Simulation summary

r2SCANh run on AlZnAsS (space group #160) finished: calculated E_g^dir = 2.38 eV, calculated E_g (with SOC) = 2.29 eV, ρ = 3.90 g cm⁻³, energy relative to competing phases = 3 meV per atom
HSE run on alpha-Mg2V2O7 (space group P21/c) finished: calculated E_g^dir = 4.81 eV
HSE run on Sr3Zr2O7 (space group I4/mmm) finished: calculated E_g^dir = 5.03 eV
HSE run on Ca3GeO5 (space group P63mc) finished: calculated E_g^dir = 3.78 eV